DFT (r2SCAN) predicts that AgGa3As2S2 [P-4m2] has a lowest optical phonon at the zone centre (negative if imaginary) of 39.61 cm⁻¹.
DFT (LDA) gives SrAg5 [P6/mmm] a lowest optical phonon at the zone centre (negative if imaginary) of 51.41 cm⁻¹.
r2SCAN+D3(BJ) gives Sn3S2Se4 [P3m1] (+1% uniaxial strain along [0001]) a lowest optical phonon at the zone centre (negative if imaginary) of 18.34 cm⁻¹.
PET-OMAD-S (machine-learned potential) gives ZrAgGa2 [P4/mmm] (+3% biaxial strain in the (001) plane) a lowest optical phonon at the zone centre (negative if imaginary) of 91.23 cm⁻¹.